Computed values

We ran hybrid DFT (HSE06) on an Er substitutional on In in bixbyite indium oxide (on the 24d site with 6 O neighbours at a mean 2.19 Å) (remark: a further charge may be stable) and found that its single stable charge state of the dopant is 0.00 e. When Bi on Sb's site in zinc-blende InSb (F-43m) is calculated with DD-RSH-CAM (remark: this method missed its lab check), the single stable charge state of the dopant is 0.00 e. When a P substitutional on As in ordered AlSb0.5As0.5 (P-4m2, No. 115) (an ordered alloy) is calculated with hybrid DFT (HSE06), the single stable charge state of the dopant is 0.00 e. We ran r²SCAN+rVV10 with HSE06 band edges on a Gd substitutional on In in ordered In0.75Al0.25As (P-43m, No. 215) (an ordered alloy) and found that its single stable charge state of the dopant is 0.00 e. We ran DD-RSH-CAM on an Er substitutional on Sb in BiSbTe3 (P2/m, No. 10) (an ordered alloy) (remark: this method missed its lab check) and found that its single stable charge state of the dopant is 0.00 e. We ran hybrid DFT (HSE06) on a Sr substitutional on Zn in ordered Mg0.25Zn0.75Se (P-43m, No. 215) (an ordered alloy) and found that its single stable charge state of the dopant is 0.00 e. We ran hybrid DFT (HSE06) on a Te substitutional on Se in rocksalt lead selenide (remark: this method missed its lab check) and found that its single stable charge state of the dopant is 0.00 e. We ran DD-RSH-CAM on Ar at an interstitial site in cubic calcium fluoride (remark: a lower state may be missing; this method missed its lab check) and found that its single stable charge state of the dopant is 0.00 e.